[PET-OMat-S (machine-learned potential)] Fe2SSe (P21/m): E_form = -0.08 eV atom⁻¹
[PBEsol] orthorhombic Co1 Mg3 O8 Si2 (Pmc2₁, #26): E_form = -2.56 eV atom⁻¹
[PBE+D3(BJ)] W3MoTe8 (Pm): E_form = -0.12 eV atom⁻¹
[RPBE] LaLuSc2O6 (R3): E_form = -3.30 eV atom⁻¹
[r2SCAN] hexagonal Al1 O6 Sc2 Y1 (P6̄m2, #187): E_form = -3.49 eV atom⁻¹
[PBE] orthorhombic Al2 O6 Sr1 Zr1 (Imm2, #44): E_form = -3.00 eV atom⁻¹
[SevenNet-l3i5 (machine-learned potential)] cubic Ru1 Si1 V1 (F4̄3m, #216): E_form = -0.48 eV atom⁻¹
[PW91] hexagonal In1 La1 Pd1 (P6̄2m, #189) (remark: doubtful: it includes the strain energy of another functional's geometry): E_form = -0.81 eV atom⁻¹
[r2SCAN] BaAl2HfO6 (P4/mmm) (remark: doubtful: it includes the strain energy of another functional's geometry): E_form = -3.17 eV atom⁻¹
[LDA] trigonal Ga1 In3 Se3 Te1 (P3m1, #156) (remark: doubtful: it includes the strain energy of another functional's geometry): E_form = -0.43 eV atom⁻¹
[r²SCAN+D3(BJ)] tetragonal Li1 Sc1 (P4/nmm, #129), P4/nmm configuration, 17% heteroatomic pairs: E_form = 0.08 eV atom⁻¹
[RPBE+D3] tetragonal Ga3 In5 N8 (P4̄, #81) (remark: doubtful: it includes the strain energy of another functional's geometry): E_form = -0.02 eV atom⁻¹